Q: What does HSE06-D3(BJ)//r²SCAN+rVV10 give for the reaction Ru(dmpd)* + H2 → RuH(dmpd)* + H* (with that H on an atom that held the fragment) on amorphous SiO2 with 4.1 OH per nm², carrying the product of O-H* + Ru(dmpd)2 → O-Ru(dmpd)* + Hdmpd (1.45 nm² cell) (remark: not checked against measurements; one patch of a glass that a learned potential made; the precursor's own reaction is doubtful; the slab has a lower form)?
A: The activation barrier relative to the adsorbed state is 0.79 eV, the transition-state level, with the zero of energy at the separated reactants is 0.22 eV and the ΔE_r for forming the adsorbed products from the non-interacting reactants is -0.09 eV.